Within r²SCAN, Hf2Co3NiSi4 (C222) is found to have a formation energy per atom of -0.71 eV/atom.
PtCuF4 (Immm) (+3% uniaxial strain along [100]) was studied in PBEsol+DMFT, where its largest persistent d-electron local moment in the paramagnet equals 0.963 Bohr magnetons and its max. d-shell μ_inst equals 0.994 Bohr magnetons.
RbPH (P1) (on the lattice of CsPH) was studied in SCAN (remark: doubtful), where its m_h* (harmonic average over directions) equals 2.877 m_e.
Within N12, AlZr3C (Pm-3m) ((001) biaxial strain, ε = +1%) is found to have an atomic volume of 18.2 Å³/atom.
Within MS0, Zr2Y2S7 (Fd-3m) is found to have a conduction-band effective mass of 0.47 m_e.
Within GGA-PBEsol, TaLi3SSe3 (R3m) is found to have a formation energy per atom of -1.02 eV/atom.
Within BEEF-vdW, Al2LiIO6 (R3) (remark: doubtful: it includes the strain energy of another functional's geometry) is found to have a formation energy per atom of -1.91 eV/atom.
Ni2PdPtFe4 (Cmmm) (under 10 GPa) was studied in vdW-DF-cx, where its computed electronic band gap equals 0.00 eV.
Within GGA-PBEsol, TaMo3 (Immm) (+2% uniaxial strain along [001], other dimensions held) is found to have an average DOS within approximately ±0.2 eV of the Fermi level of 0.479 states/eV per atom, a mean magnitude of the group velocity on the Fermi surface of 7.361 10⁵ m/s, a strain energy E_s of 7.630 meV per atom and a σ_uniaxial (tensile > 0) of 7.862 GPa.
VMnInF6 (P312) was studied in optB86b-vdW, where its highest spin magnetic moment among all atomic sites equals 4.530 Bohr magnetons.
KYZnCl6 (P312) was studied in HSE, where its computed electronic band gap equals 5.76 eV.
Within GGA-PBEsol, AuIr2CoY2 (C2/m) is found to have a computed electronic band gap of 0.00 eV.
PtFe2 (Fd-3m) (noncoplanar tetrahedral spin state) was studied in GGA-PBEsol (remark: doubtful), where its average DOS within approximately ±0.2 eV of the Fermi level equals 1.158 states/eV per atom and its energy referenced to the calculation started from parallel spins equals 194.4 meV per Fe atom.
Ga2ZnS2TeSe (P1) (uniaxially strained by +0.8% along [001]) was studied in GGA-PBEsol, where its median optical excitation energy equals 4.778 eV, its strain energy E_s equals 0.325 meV per atom and its σ_uniaxial (tensile > 0) equals 0.623 GPa.
Within PET-OMAD-S (machine-learned potential), PbCaTl2Br6 (Fm-3m) (remark: without LO-TO splitting) is found to have a highest-frequency Γ mode without LO–TO splitting of 216 1/cm.
Ba3Sb2P (P-62m) was studied in MACE-MPA-0 (machine-learned potential), where its shear modulus (VRH average) equals 16.19 GPa, its Hill-averaged Young's modulus equals 41.44 GPa, its stiffness matrix element C11 equals 51.07 GPa, its stiffness matrix element C12 equals 23.77 GPa, its stiffness matrix element C13 equals 20.41 GPa and its stiffness matrix element C33 equals 51.56 GPa.
Within r2SCAN+rVV10, ordered HfS0.5Se1.5 (Fmm2) is found to have an average DOS within approximately ±0.2 eV of the Fermi level of 0.445 states/eV per atom.
Cu4Si (I4/m) was studied in r²SCAN, where its formation energy per atom equals -0.05 eV/atom.
Within r2SCAN+D3(BJ), SiBr3At (Pmn21) is found to have a conduction-band effective mass of 0.80 m_e.
Within PET-OMAD-S+D3(BJ) (machine-learned potential), SbSe2 (C2/m) ((001) biaxial strain, ε = -2%) is found to have a strain energy E_s of 5.798 meV per atom and a mean biaxial stress (tension positive) of -1.811 GPa.
RhK2CsO2 (I4/mmm) was studied in mBJ, where its magnetic moment equals 0.33 Bohr magnetons per atom.
Within LDA, TiMnLaGe2 (I-4m2) is found to have a formation energy per atom of -0.59 eV/atom.
Rb4Mn2O5 (C2/c) was studied in PBE+U, where its formation energy per atom equals -1.69 eV/atom.
SnCdPb2S4 (Cmmm) was studied in GGA-PBEsol, where its formation energy per atom equals -0.49 eV/atom.